Simulation summary

IrRhNi2 [I-4m2], (100) slab, thickness t = 5.4 Å by r2SCAN+rVV10 => density of states within about 0.2 eV of the Fermi level 1.692 states/eV per atom